Computed values

HfO2 (Pca21), Sr on Hf's site, net spin 1 μB at charge +1 and 0 μB at charge 0 by r2SCAN (remark: the same atoms are lower as another defect; such energies were too low in their lab check) → vertical luminescence energy for conduction-band electron capture, initial defect charge +1 3.65 eV, vertical photoionisation energy for hole release from charge state +1 1.29 eV
beta-gallium oxide, S dopant on an O site adjacent to a Ga vacancy, Ga site with 4 O at avg. 1.84 Å and O site with 4 Ga at avg. 2.01 Å, spin moment 1 μB for charge +2 and 0 μB for charge +1, metastable state at charges +2 and +1 by HSE06 (remark: it has rearranged away from the named sites; one charge is never the lowest (negative U); the same atoms are lower as another defect; such energies were too low in their lab check) → vertical luminescence energy for conduction-band electron capture, initial defect charge +2 1.21 eV, optical ionization energy (vertical) for electron detrapping from charge +1 3.74 eV